HSE06 gives Mg2Hg3S5 (R-3m) a D(E) averaged from about 0.2 eV below to about 0.2 eV above E$_{F}$ of 0.089 states/eV per atom.

OFR2 gives NbTi2Ru3 (P4/mmm) a D(E) averaged from about 0.2 eV below to about 0.2 eV above E$_{F}$ of 0.583 states/eV per atom.

PET-OMat-S (machine-learned potential) gives AgCr4NiS8 (F-43m) a G$_{H}$ of 32.81 GPa, an aggregate Young's modulus Y (VRH) of 85.64 GPa, a c$_{11}$ of 119.9 GPa, a c$_{12}$ of 49.95 GPa, a c$_{44}$ of 31.45 GPa and a VRH Poisson's ratio of 0.305.

HSE06 predicts that Y$_{2}$ZnTiO$_{6}$ (R$\bar{3}$, rhombohedral) has a Debye temperature Θ$_{D}$ from the average sound velocity of 483.9 K.

PBEsol predicts that SnS$_{2}$ (I$\bar{4}$2d, tetragonal) has a maximum phonon frequency at Γ (simulation cell) of 347.4 cm⁻¹.

mBEEF gives Ta$_{4}$CuNiAl$_{4}$ (Amm2, orthorhombic) a D(E) averaged from about 0.2 eV below to about 0.2 eV above E$_{F}$ of 0.562 states/eV per atom.

PET-OMat-S (machine-learned potential) gives TaVB4 (Immm) a bulk modulus of 269 GPa.

PET-OMAD-S (machine-learned potential) gives Cu$_{6}$Ga$_{2}$N (Fm$\bar{3}$m, cubic) a longitudinal wave velocity of the polycrystalline aggregate of 4.591 km/s, a polycrystalline shear wave velocity of 1.922 km/s and a Debye temperature Θ$_{D}$ from the average sound velocity of 284.0 K.

PBEsol gives W$_{5}$Nb$_{3}$ (P$\bar{4}$m2, tetragonal) a room-temperature resistivity of 46 μΩ·cm.

r2SCAN predicts that Ca3SnTe4 (Pm-3m) has a hole effective mass m$_{h}$* harmonically averaged over directions of 0.063 m₀.

HSE06 predicts that SrPbCdO$_{2}$Br$_{2}$ (Cm, monoclinic) has a density of 6.045 g/cc, an average nearest-neighbour interatomic distance of 2.431 Å, a unit-cell parameter a of 12.36 Å, a lattice parameter b of 3.988 Å, a c-axis lattice parameter of 7.858 Å and a cell angle beta (conventional cell) of 121.8 degrees.

GFN1-xTB (tight binding) predicts that anatase TiO$_{2}$ (I4$_{1}$/amd, tetragonal) (under uniaxial strain of +1.5% in the [110] direction) has a computed minimum vertical band gap of 1.741 eV. When unstrained TiO2 (anatase, I41/amd) is measured, the smallest direct gap is 3.5 eV.

SevenNet-0 (machine-learned potential) predicts that Sc$_{2}$CS (R3m, rhombohedral) has a cell volume per atom of 15 A^3/atom.

HSE06+D3(BJ) gives Hf$_{2}$TiSe$_{3}$S$_{3}$ (P1, triclinic) (3 GPa) a computed minimum vertical band gap of 1.255 eV.

r2SCAN gives wurtzite-derived Zn$_{2}$PN$_{3}$ (under uniaxial strain of +1% in the [100] direction) a longest P bond length in the first coordination shell of 1.722 Å and a mean lateral strain ε$_{lat}$ of -0.255 %.

HISS predicts that LaRu2P2 (I4/mmm) has a D(E) averaged from about 0.2 eV below to about 0.2 eV above E$_{F}$ of 0.352 states/eV per atom.